GaAs, doped with 10^19.49 cm⁻³ Be and 10^20.5 cm⁻³ Sb, grown at 1000 °C with anion share 0.5 and 10^−1 bar of hydrogen, annealed at 475 °C was studied in r²SCAN, where its log10 of the hole concentration in cm⁻³ equals 19.49, its log10 of the compensating charge density in e/cm³ equals 14.83, its solid solubility as log10(atoms/cm³) equals 20.79 and its dopant supersaturation equals -0.248 eV. the Pt/1-layer BeTe/Si(110) heterostructure was studied in LDA, where its Schottky barrier height for electrons equals 1.06 eV, its interface separation work (W_sep) equals 1.54 J m⁻² and its Fermi-level pinning factor S equals 0.14.